HBr adsorbed on bare amorphous Al2O3, coverage 0.90 per nm², intact; r2SCAN+rVV10 (remark: one small patch, and a learned potential made the glass; at best metastable, as a reacted form is lower in r2SCAN+rVV10); adsorbate charge state from Bader charge analysis (net charge, electron gain negative) 0.01 e; vacuum level shift ΔE_vac due to adsorption -0.03 eV